PtS2 (Pnnm)
functional: DFT-PBE
mean density of states in a window of roughly ±0.2 eV centred on EF: 0.420 states/eV per atom

W2MoPtTe8 (Pm)
functional: DFT-PBE
remark: doubtful: it includes the strain energy of another functional's geometry
formation energy referenced to the P21/m phases of WMoTe4 and WPtTe4: 45.16 meV atom⁻¹

ZrAsBr, ultrathin sheet
functional: DFT (LDA)
a: 3.736 Å
z_max − z_min of the atomic positions: 3.222 Å

PdNiGe2 (Pmn2_1)
functional: DFT-r2SCAN
mean density of states in a window of roughly ±0.2 eV centred on EF: 0.267 states/eV per atom

TaMoCuAl5 (P4/mmm), Sn substituting for Al (next to 6 Al, 2 Cu, 2 Mo and 2 Ta), 1 in 20
functional: revTPSS
mean density of states in a window of roughly ±0.4 eV centred on EF: 0.306 states/eV per atom

In2GaAlP4 (I-4)
functional: DFT (LDA)
calculated largest spacing between adjacent energy levels near the Fermi level: 1.277 eV
calculated occupied-unoccupied gap: 1.277 eV
observed: Al0.25Ga0.25In0.5P (alloy, F-43m): band gap 2.25 eV (disordered alloy, at direct-indirect crossover composition)

GeHfO4(100) slab (Cmmm), 9.8 Å thick
functional: DFT-PBE
calculated minimum vertical band gap: 0.646 eV

TiN, (110)-cut slab, ~9 Å thick, outermost Ti replaced by Ta
functional: DFT-PBEsol
net magnetic moment μ: 0.0 Bohr magnetons per atom

AgCuNiSn, (110)-cut slab, thickness ≈ 9 Å
functional: r2SCAN+SOC
vacuum work function: 4.4 eV

Sc2PbSnO6 (R3), neutral H(i), relative to the pure elements, supercell of 30 atoms
functional: rVV10
remark: doubtful: it includes the strain energy of another functional's geometry
energy of formation: 1.1 eV

ordered Si0.5Sn0.5 (P3m1)
functional: DFT-PBE
a: 4.278 Å
cell length c: 7.045 Å

NiAgCu2Al2(110) slab (P4mm), 6.4 Å thick
functional: DFT-PBE
remark: doubtful
mean density of states in a window of roughly ±0.2 eV centred on EF: 0.393 states/eV per atom

InAlSb2 (R3m), S substituting for Sb (next to 3 Al and 1 In), 1 in 14
functional: DFT-PBEsol
a: 4.453 Å
cell length c: 21.95 Å
average of the 4 shortest interatomic distances from the doping site: 2.577 Å
relative change in mean atomic volume: -1.406 %

TiSi (Cmmm), Zr(Ti), sublattice concentration 1/16
functional: DFT-r2SCAN
energy of substitution: 0.2 eV

LiAsSe2 (C2/m), (110) surface, 5.4 Å film
functional: DFT-PBEsol
electron affinity: 4.8 eV

HfNbCN (R3m), neutral N-on-C antisite, 28-atom cell, from the pure elements
functional: PET-OMat-S (machine-learned potential)
energy of formation: -1.2 eV

InGa2N3 (Cm), neutral V(Ga) (site 1 of 4), supercell of 24 atoms
functional: DFT-r2SCAN
calculated largest spacing between adjacent energy levels near the Fermi level: 0.206 eV
calculated occupied-unoccupied gap: 0.206 eV

BaCa2As2(100) slab (Cmc2_1), 9.3 Å thick
functional: DFT-PBEsol
specific surface energy: 0.7 J/m^2

wurtzite ZnO (P63mc), (10-10) surface, 8.4 Å film
functional: MACE-MPA-0 (machine-learned potential)
specific surface energy: 0.9 J/m^2

LiPS3(110) slab (C2/m), 5.6 Å thick
functional: DFT-PBE
average distance from each atom to its closest neighbor: 2.125 Å
slab thickness between the outermost nuclei: 3.290 Å
minimum atomic pair distance r_min: 1.999 Å

RuIr (R-3m), Ag(Ru), sublattice concentration 1/16
functional: PET-OMAD-S (machine-learned potential)
energy of substitution: 1.3 eV

ordered Mg0.25Cd0.75S0.375Se0.625 (Cm)
functional: DFT-r2SCAN
harmonic average of the effective mass of holes over crystal directions: 0.417 m0

ordered Mg0.25Cd0.25Zn0.375Hg0.125Te (Cm)
functional: PET-MAD-S 1.6 (machine-learned potential)
average volume per atom: 32 Å³/atom

HfSnGeSiO8 (P-1)
functional: MACE-MPA-0 (machine-learned potential)
isotropic aggregate VS: 4.111 km s⁻¹
θD from elastic constants: 618.9 K